Simulation summary

Crystal & Space group & Case & Theory & Remark & Result \\
\hline
4H-SiC & - & oxygen–oxygen complex (O_C–O_i), 4H polytype, charge +1, spin 1/2, on the hexagonal site of C, about Cs symmetry, nucleus: O with 1 C at 1.43 Å and 1 Si at 1.59 Å, part of the defect, 2.39 Å from the atom with the most spin & PBEsol on HSE06 geometries & this charge is never the stable one & isotropic hyperfine parameter a for ¹⁷O -27.8 MHz; A_dip(¹⁷O) (A∥ = A_iso + 2A_dip) -3.29 MHz; oxygen-17 quadrupole coupling constant (QCC) -7.87 MHz; N↑ − N↓ in the atom's Voronoi cell 0.028 electrons \\
baddeleyite (ZrO2) & - & titanium incorporated on the zirconium sublattice (Ti_Zr), charge -2, spin 1, about C1 symmetry, nucleus: O with 2 Zr at 1.98 to 2.06 Å and 1 Ti at 2.15 Å, 2.15 Å from the atom with the most spin & HSE06 & - & isotropic hyperfine parameter a for ¹⁷O 3.41 MHz; A_dip(¹⁷O) (A∥ = A_iso + 2A_dip) 0.31 MHz; oxygen-17 quadrupole coupling constant (QCC) -0.52 MHz; asymmetry parameter η 0.64; N↑ − N↓ in the atom's Voronoi cell 0.039 electrons; integrated s spin density inside the atomic PAW sphere -0.001 electrons \\
wurtzite ZnO & P63mc & silver incorporated on the zinc sublattice (Ag_Zn), charge +1, spin 1, about Cs symmetry, nucleus: O with 4 Zn at 1.95 to 1.98 Å, 5.1 Å from the atom with the most spin, mean of 2 alike & r2SCAN on HSE06 geometries & in a test radical the isotropic part was over 25% off the all-electron value & isotropic hyperfine parameter a for ¹⁷O -1.79 MHz; A_dip(¹⁷O) (A∥ = A_iso + 2A_dip) -2.15 MHz \\
monoclinic Ga2O3 & - & oxygen self-interstitial (O_i), charge +1, spin 1/2, about C1 symmetry, nucleus: O with 3 Ga at 1.84 to 1.96 Å, 2.44 Å from the atom with the most spin & r2SCAN on HSE06 geometries & in a test radical the isotropic part was over 25% off the all-electron value & isotropic hyperfine parameter a for ¹⁷O -3.29 MHz; A_dip(¹⁷O) (A∥ = A_iso + 2A_dip) -3.05 MHz \\
α-quartz SiO2 & P3221 & Cr on Si's site, charge -2, spin 2, about C2 symmetry, nucleus: O with 1 Si at 1.55 Å and 1 Cr at 1.97 Å, 1.97 Å from the atom with the most spin, mean of 2 alike & DD-PBE0 on HSE06 geometries & - & isotropic hyperfine parameter a for ¹⁷O -0.94 MHz; A_dip(¹⁷O) (A∥ = A_iso + 2A_dip) -0.82 MHz; oxygen-17 quadrupole coupling constant (QCC) -2.43 MHz; N↑ − N↓ in the atom's Voronoi cell 0.059 electrons \\
monoclinic HfO2 & - & scandium incorporated on the hafnium sublattice (Sc_Hf), charge 0, spin 1/2, about C1 symmetry, nucleus: O with 2 Hf at 2.02 to 2.03 Å and 1 Sc at 2.14 Å, 2.75 Å from the atom with the most spin & r2SCAN on HSE06 geometries & a lower, rearranged state exists; in a test radical the isotropic part was over 25% off the all-electron value & isotropic hyperfine parameter a for ¹⁷O -6.94 MHz; A_dip(¹⁷O) (A∥ = A_iso + 2A_dip) -8.44 MHz \\
α-quartz GeO2 & - & boron incorporated on the germanium sublattice (B_Ge), charge +1, spin 1, about C1 symmetry, nucleus: O with 2 Ge at 1.73 to 1.75 Å, 4.74 Å from the atom with the most spin & r2SCAN on HSE06 geometries & a lower, rearranged state exists; in a test radical the isotropic part was over 25% off the all-electron value & isotropic hyperfine parameter a for ¹⁷O -0.97 MHz; A_dip(¹⁷O) (A∥ = A_iso + 2A_dip) -4.00 MHz \\
θ-Al2O3 & C2/m & vacancy of Al, charge 0, spin 3/2, on the Al site with 4 O at a mean 1.77 Å, about C2 symmetry, nucleus: O with 2 Al at 1.90 Å, with the most spin, mean of 2 alike & r2SCAN on HSE06 geometries & the ground state is unsure; in a test radical the isotropic part was over 25% off the all-electron value & isotropic hyperfine parameter a for ¹⁷O -33.8 MHz; A_dip(¹⁷O) (A∥ = A_iso + 2A_dip) -43.0 MHz \\
C-type Y2O3 & - & nitrogen incorporated on the oxygen sublattice (N_O), charge 0, spin 1/2, about C1 symmetry, nucleus: O with 4 Y at 2.26 to 2.32 Å, 2.94 Å from the atom with the most spin & DD-PBE0 on HSE06 geometries & - & isotropic hyperfine parameter a for ¹⁷O -3.84 MHz; A_dip(¹⁷O) (A∥ = A_iso + 2A_dip) -3.26 MHz; oxygen-17 quadrupole coupling constant (QCC) -0.89 MHz; N↑ − N↓ in the atom's Voronoi cell 0.018 electrons \\
HfSiO4 & I41/amd & nitrogen–vacancy complex (N_O–V_O), charge +2, spin 1/2, about Cs symmetry, nucleus: O with 1 Si at 1.63 Å and 2 Hf at 2.09 to 2.35 Å, 2.91 Å from the atom with the most spin, mean of 2 alike & r2SCAN on HSE06 geometries & in a test radical the isotropic part was over 25% off the all-electron value & isotropic hyperfine parameter a for ¹⁷O -6.09 MHz; A_dip(¹⁷O) (A∥ = A_iso + 2A_dip) -2.95 MHz \\
ZrSiO4 & I41/amd & vacancy of Zr, charge +1, spin 1/2, about C1 symmetry, nucleus: O with 2 O at 1.42 to 1.43 Å, part of the defect, 2.97 Å from the atom with the most spin & DD-PBE0 on HSE06 geometries & the state is in doubt & isotropic hyperfine parameter a for ¹⁷O 0.35 MHz; A_dip(¹⁷O) (A∥ = A_iso + 2A_dip) -0.35 MHz; oxygen-17 quadrupole coupling constant (QCC) 25.5 MHz; N↑ − N↓ in the atom's Voronoi cell 0.000 electrons \\
InGaZnO4 (indium gallium zinc oxide) & P2/m & gold incorporated on the gallium sublattice (Au_Ga), Ga and Zn ordered in rows, charge +1, spin 1/2, about Cs symmetry, nucleus: O with 1 Au at 1.98 Å and 3 In at 2.22 to 2.39 Å, 3.1 Å from the atom with the most spin & PBEsol on HSE06 geometries & - & isotropic hyperfine parameter a for ¹⁷O -1.61 MHz; A_dip(¹⁷O) (A∥ = A_iso + 2A_dip) -4.07 MHz; oxygen-17 quadrupole coupling constant (QCC) -7.48 MHz; N↑ − N↓ in the atom's Voronoi cell 0.020 electrons \\
ordered Hf0.5Zr0.5O2 & Pc & hafnium–oxygen divacancy (V_Hf–V_O), polar orthorhombic phase, Hf and Zr in alternate (001) planes, charge -1, spin 1/2, on the O site with 2 Hf and 1 Zr at a mean 2.11 Å, about C1 symmetry, nucleus: O with 2 Zr at 2.04 to 2.15 Å and 1 Hf at 2.07 Å, 2.72 Å from the atom with the most spin & HSE06 & this charge is never the stable one & isotropic hyperfine parameter a for ¹⁷O -3.72 MHz; A_dip(¹⁷O) (A∥ = A_iso + 2A_dip) -2.74 MHz; oxygen-17 quadrupole coupling constant (QCC) 2.12 MHz; asymmetry parameter η 0.32; N↑ − N↓ in the atom's Voronoi cell 0.014 electrons; integrated s spin density inside the atomic PAW sphere 0.001 electrons \\
sinoite (Si2N2O) & - & silicon vacancy (V_Si), charge +1, spin 1/2, about C1 symmetry, nucleus: O with 1 Si at 1.64 Å, with the most spin & r2SCAN on HSE06 geometries & the state is in doubt; in a test radical the isotropic part was over 25% off the all-electron value & isotropic hyperfine parameter a for ¹⁷O -78.0 MHz; A_dip(¹⁷O) (A∥ = A_iso + 2A_dip) -111 MHz \\
B1 MgO & - & magnesium vacancy (V_Mg), charge 0, spin 1, about D4h symmetry, nucleus: O with 5 Mg at 2.01 to 2.06 Å, 3.05 Å from the atom with the most spin, mean of 4 alike & DD-PBE0 on HSE06 geometries & HSE06, which gave the structure, may spread the hole too far & isotropic hyperfine parameter a for ¹⁷O -2.70 MHz; A_dip(¹⁷O) (A∥ = A_iso + 2A_dip) 1.69 MHz; N↑ − N↓ in the atom's Voronoi cell 0.035 electrons \\